Computed values

Fr2CuF6 [Fm-3m], neutral F interstitial, 36-atom cell, from the pure elements | r2SCAN+rVV10 (remark: doubtful: the cells may differ in a second way, such as a distortion that only some of them made, so their differences needn't come from the stated change) | energy of formation: 0.3 eV
ordered Zr0.5Ti0.5C [R-3m], (11-20) surface, 4.8 Å thick film | DFT-HSE06 (remark: doubtful: it includes the strain energy of another functional's geometry) | γ_surf: 3.8 J m-2
V4MoIr5 [P4/mmm], (1 0 1) surface, 5.4 Å thick film | DFT-PBEsol | N(E) within ~0.2 eV of EF: 1.194 states/eV per atom
Y3PdAg2 [P4/mmm] | DFT-r2SCAN | V/N: 23 Å3/atom